With r2SCAN, we obtain for ordered Cd0.5Hg0.5Se (R3m) a volume per atom of 29 Å³/atom.

With MS0, we obtain for ordered Sc0.25Ga0.25Al0.5N (P4mm) (at 4 GPa) a volume per atom of 9 Å³/atom.

Calculations on beta1-AlCu3 (Fm-3m) (+1% uniaxial strain along [001]) with PET-OMAD-S (machine-learned potential) yield a volume per atom of 12 Å³/atom.

With MACE-MPA-0 (machine-learned potential), we obtain for SiSn2 (P-3m1) a volume per atom of 30 Å³/atom.

With rev-vdW-DF2, we obtain for LuOF (P21/c) a volume per atom of 13 Å³/atom.

Calculations on AsBi2Y3 (P-3m1) with PBEsol yield a volume per atom of 28 Å³/atom.

With SG4, we obtain for ordered PbSe1.5S0.5 (Pm) a volume per atom of 29 Å³/atom.

Calculations on C3GeHf4 (Pm-3m) with LDA yield a volume per atom of 14 Å³/atom.